DFT results

alpha-lead dioxide, (010) facet, 5.9 Å thick film; LDA; ionization potential 7.4 eV